Computed values

amorphous InGaZnO4, Ga atom (neighbours O at 1.83, 1.83, 1.84 and 1.89 Å; nearest metal Zn at 2.94 Å; 2.18 Å from the defect) at an O vacancy (charge +2; the missing O was bonded to 3 In and 1 Ga; nearest metals Ga at 2.2 Å, In at 2.2 Å, In at 2.3 Å, In at 2.6 Å and Ga at 3.4 Å)
functional: HSE06 ΔSCF on r²SCAN geometries
remark: not checked against measurements; a learned potential made the glass; without the cell's charged background, about 0.2 eV higher per unit of positive charge
core-level Ga 2p binding-energy shift (relative to its element's mean in the defect-free film): 0.91 eV